* a shorted capacitor of polar (Pca21) Hf0.5Zr0.5O2 (001) between Si-ended CoSi2(001) electrodes, 8 cation planes thick, ordered alloy, fluorite-type CoSi2 strained to fit the film, abrupt single-domain model, polarization counted from cubic fluorite, with 1/2 O added and 1/2 H added for each outermost cation at its top interface, polarized away from the top interface: RPBE on r²SCAN+rVV10 geometries (remark: not checked against measurements; the electrode is strained by up to 5.1%; an electrode reconstructed; includes any change in the interface's reconstruction) energy change from the stoichiometric interface (relative to O2 and H2 at 0 K, uncorrected) -3.70 eV per OH added